Calculated properties

According to r2SCAN+rVV10, Rb2U3Se8 (C2/m) has an electron density-of-states effective mass of 3.6 m₀, an effective density of states in the conduction band at 300 K of 1.7e+20 per cm³, a gap to the next-higher conduction band in the same spin channel of 0.32 eV, a ΔE from CBM to opposite-spin CBM of 0.34 eV, a hole effective mass mh* of 1.3 m₀ and a m*_DOS,h of 3.0 m₀. According to r²SCAN, Zn2SiO4-III (Pnma) has an electron density-of-states effective mass of 0.38 m₀, an effective density of states in the conduction band at 300 K of 5.9e+18 per cm³, a spacing of the two lowest CBs of 1.62 eV, a hole effective mass mh* of 2.1 m₀, a m*_DOS,h of 2.3 m₀ and a valence-band effective DOS at 300 K of 8.7e+19 per cm³. According to r²SCAN, Na2O2 (P-62m) has an electron density-of-states effective mass of 0.85 m₀, an effective density of states in the conduction band at 300 K of 2e+19 per cm³, a spacing of the two lowest CBs of 0.57 eV, a hole effective mass mh* of 3.5 m₀, a m*_DOS,h of 5.8 m₀ and a valence-band effective DOS at 300 K of 3.5e+20 per cm³. According to r2SCAN+rVV10, Sn2TeAt2 (R-3m, No. 166) has an electron density-of-states effective mass of 0.20 m₀, an effective density of states in the conduction band at 300 K of 2.2e+18 per cm³, a spacing of the two lowest CBs of 0.53 eV, a hole effective mass mh* of 0.22 m₀, a m*_DOS,h of 0.21 m₀ and a valence-band effective DOS at 300 K of 2.4e+18 per cm³. According to r²SCAN, BaSbO(BO3) (Pnma, No. 62) has an electron density-of-states effective mass of 1.5 m₀, an effective density of states in the conduction band at 300 K of 4.7e+19 per cm³, a spacing of the two lowest CBs of 0.00 eV, a hole effective mass mh* of 2.2 m₀, a m*_DOS,h of 11 m₀ and a valence-band effective DOS at 300 K of 8.7e+20 per cm³. According to r2SCAN+rVV10, C5H5NS (P21/c, No. 14) has an electron density-of-states effective mass of 5.6 m₀, an effective density of states in the conduction band at 300 K of 3.3e+20 per cm³, a spacing of the two lowest CBs of 0.00 eV, a hole effective mass mh* of 3.9 m₀, a m*_DOS,h of 4.6 m₀ and a valence-band effective DOS at 300 K of 2.5e+20 per cm³. At the r2SCAN+rVV10 level, C8H10BrN3O2 (Cc, No. 9) shows an electron density-of-states effective mass of 5.7 m₀, an effective density of states in the conduction band at 300 K of 3.4e+20 per cm³, a spacing of the two lowest CBs of 0.00 eV, a hole effective mass mh* of 7.9 m₀, a m*_DOS,h of 5.6 m₀ and a valence-band effective DOS at 300 K of 3.3e+20 per cm³. According to r2SCAN+rVV10, C4H6HgN8 (I41/a, No. 88) has an electron density-of-states effective mass of 0.82 m₀, an effective density of states in the conduction band at 300 K of 1.8e+19 per cm³, a spacing of the two lowest CBs of 0.12 eV, a hole effective mass mh* of 4.3 m₀, a m*_DOS,h of 9.7 m₀ and a valence-band effective DOS at 300 K of 7.6e+20 per cm³. At the r²SCAN level, GaPaV2O8 (Cmmm) shows an electron density-of-states effective mass of 12 m₀, an effective density of states in the conduction band at 300 K of 9.8e+20 per cm³, a gap to the next-higher conduction band in the same spin channel of 0.14 eV, a hole effective mass mh* of 9.8 m₀, a m*_DOS,h of 19 m₀ and a valence-band effective DOS at 300 K of 2e+21 per cm³. At the r²SCAN level, ZnIn2SnO6 (R3) shows an electron density-of-states effective mass of 0.21 m₀, an effective density of states in the conduction band at 300 K of 2.4e+18 per cm³, a spacing of the two lowest CBs of 4.13 eV, a hole effective mass mh* of 4.1 m₀, a m*_DOS,h of 7.7 m₀ and a valence-band effective DOS at 300 K of 5.4e+20 per cm³. At the r²SCAN level, Na3PaGe2S6 (C2/m, No. 12) shows an electron density-of-states effective mass of 16 m₀, an effective density of states in the conduction band at 300 K of 1.6e+21 per cm³, a spacing of the two lowest CBs of 0.06 eV, a hole effective mass mh* of 0.92 m₀, a m*_DOS,h of 3.2 m₀ and a valence-band effective DOS at 300 K of 1.4e+20 per cm³. At the r2SCAN+U level, Ca6Co5O15 (C2) shows an electron density-of-states effective mass of 8.7 m₀, an effective density of states in the conduction band at 300 K of 6.4e+20 per cm³, a gap to the next-higher conduction band in the same spin channel of 0.00 eV, a ΔE from CBM to opposite-spin CBM of 0.24 eV, a hole effective mass mh* of 18 m₀ and a m*_DOS,h of 16 m₀.